DFT results

Within r2SCAN+rVV10, a sulfur substitutional on tellurium (3-fold site) in In3Te4 (R-3m) (1 out of 16) is found to have a density of states N(E) averaged over approximately EF ± 0.4 eV of 0.223 states/eV per atom.
Within r²SCAN, a phosphorus substitutional on oxygen (next to 6 La) in La3CdO4 (Pm-3m) (with 25% phosphorus) is found to have a density of states N(E) averaged over approximately EF ± 0.4 eV of 0.355 states/eV per atom.
A neutral aluminum vacancy defect (site 2 of 2) in MnCo5Al4 (P4/mmm) (40-atom cell, chemical potentials of the pure elements) was studied in PBEsol, where its E_f equals 3.6 eV.
the Ta5Mo4 (110) surface (I4/mmm) (slab thickness = 20.4 Å) was studied in r²SCAN, where its density of states N(E) averaged over approximately EF ± 0.2 eV equals 0.717 states/eV per atom.
A neutral aluminum-on-phosphorus antisite defect (next to 4 Al) in In2Al3P2As3 (Imm2) (30-atom cell, chemical potentials of the pure elements) was studied in PBEsol, where its E_f equals 3.7 eV.
Within vdW-DF3-opt1, the Ge2Si2C (010) surface (Cm) (slab thickness = 3.6 Å) is found to have an ionization potential of 5.0 eV.
Within HSE06, the (010) surface of Ga2AlAsTe3 (Cm) (6.1 Å film) is found to have a specific surface energy of 0.4 J m⁻².
Within MS1, a bismuth substitutional on tellurium (4-fold site) in BaMgTe2O7 (Ama2) (1 out of 12) is found to have a net spin magnetisation per cell of 1 μ_B and a maximum spin magnetic moment on a single atom of 0.159 μ_B.
A neutral calcium vacancy defect (site 2 of 2) in Ca4YSe5 (I4/mmm) (30-site supercell) was studied in LDA, where its density of states N(E) averaged over approximately EF ± 0.4 eV equals 0.100 states/eV per atom.
An indium substitutional on germanium in CaCo2SiGe (I4mm) (with 11.1% indium) was studied in v2-sregTM, where its density of states N(E) averaged over approximately EF ± 0.4 eV equals 0.488 states/eV per atom.
Sr2In2O5 (C2/m) was studied in SevenNet-0 (machine-learned potential), where its heat of formation equals -2.1 eV/atom.
Mo substituting for Sn in ZrSnS4 (Pmn21) (1 in 4) was studied in rev-vdW-DF2 (remark: doubtful), where its net spin magnetisation per cell equals 0.224 μ_B and its maximum spin magnetic moment on a single atom equals 0.140 μ_B.